{"compound": "2H-WSe2", "space_group": "P6_3/mmc", "system": "selenium-site phosphorus paired with tungsten-site molybdenum, 2H stacking, cell parameters taken from experiment, defect charge -1", "method": "r²SCAN", "remark": "such values missed their lab check, which had only other elements", "ΔE_B(W 4f) relative to the perfect crystal (initial state, mean of 2 atoms 2.6 Å from the defect centre) [eV]": -0.61, "ΔE_B(Se 3d) relative to the perfect crystal (initial state, mean of 2 atoms 2.6 Å from the defect centre) [eV]": -0.41, "initial-state Se 3d core-level binding energy shift relative to the pristine crystal for an atom 2.7 Å from the defect center [eV]": -0.45, "ΔE_B(Se 3d) relative to the perfect crystal (initial state, mean of 4 atoms 3.5 Å from the defect centre) [eV]": -0.40, "ΔE_B(W 4f) relative to the perfect crystal (initial state, mean of 2 atoms 3.5 Å from the defect centre) [eV]": -0.34, "ΔE_B(Se 3d) relative to the perfect crystal (initial state, mean of 3 atoms 4.2 Å from the defect centre) [eV]": -0.38}